First-principles data

- amorphous WO3 with 4.1 OH per nm² (a model of tungsten's native oxide), carrying the product of Mo(C6H6)2 → Mo(C6H6)* + C6H6, H2 adsorbed, lateral cell area: 1.46 nm²: r²SCAN+rVV10 (remark: one patch of a glass that a learned potential made; the precursor's own reaction is doubtful) shortest distance from the molecule's H to the surface's O 2.49 Å, net Bader charge of the adsorbed molecule 0.00 e